Atomic hydrogen adsorbed on the (111) surface of cubic Co (space group Fm-3m) (unreconstructed vicinal (332) surface, close-packed B-type steps (triangular microfacet), terrace width 11.3 Å, one H atom per 7.3 Å of step length) was studied in PBEsol (remark: the same calculation in r2SCAN+rVV10 missed its lab check; the binding is too near zero to tell its sign), where its energetic preference for the best step site over the best terrace site (positive for accumulation at steps) equals 0.04 eV, its step energy change Δβ per unit length (H moved from terrace to step) equals -5 meV/Å, its dilute-limit Boltzmann estimate of log10(best step site occupancy/best terrace site occupancy) at 25 °C equals 0.6, its dilute-limit Boltzmann estimate of log10(best step site occupancy/best terrace site occupancy) at 200 °C equals 0.4 and its dilute-limit Boltzmann estimate of log10(best step site occupancy/best terrace site occupancy) at 400 °C equals 0.3.
Within RPBE on rescaled PBEsol geometries, the solute Co on the (111) surface of Pt (space group Fm-3m) (unreconstructed, with the B step (close-packed, with a triangular microfacet), on the vicinal (332) surface with terraces 12.8 Å wide, one Co per 8.3 Å of step) (remark: the same calculation in r2SCAN+rVV10 missed its lab check; the binding is too near zero to tell its sign) is found to have an energetic preference for the best step site over the best terrace site (positive for accumulation at steps) of 0.01 eV, a step energy change Δβ per unit length (Co moved from terrace to step) of -2 meV/Å, a dilute-limit Boltzmann estimate of log10(best step site occupancy/best terrace site occupancy) at 25 °C of 0.2, a dilute-limit Boltzmann estimate of log10(best step site occupancy/best terrace site occupancy) at 200 °C of 0.1 and a dilute-limit Boltzmann estimate of log10(best step site occupancy/best terrace site occupancy) at 400 °C of 0.1.
Atomic carbon adsorbed on the (111) surface of cubic Al (space group Fm-3m) (unreconstructed vicinal (332) surface, close-packed B-type steps (triangular microfacet), terrace width 13.1 Å, one C atom per 8.5 Å of step length) was studied in RPBE on rescaled PBEsol geometries (remark: the same calculation in r2SCAN+rVV10 missed its lab check; sensitive to the k-mesh), where its energetic preference for the best step site over the best terrace site (positive for accumulation at steps) equals 0.21 eV, its step energy change Δβ per unit length (C moved from terrace to step) equals -25 meV/Å, its dilute-limit Boltzmann estimate of log10(best step site occupancy/best terrace site occupancy) at 25 °C equals 3.6, its dilute-limit Boltzmann estimate of log10(best step site occupancy/best terrace site occupancy) at 200 °C equals 2.3 and its dilute-limit Boltzmann estimate of log10(best step site occupancy/best terrace site occupancy) at 400 °C equals 1.6.